First-principles data

wurtzite CdS by DFT-HSE06 => calculated energy band gap 2.23 eV; vs lab value: band gap = 2.42 eV (hexagonal)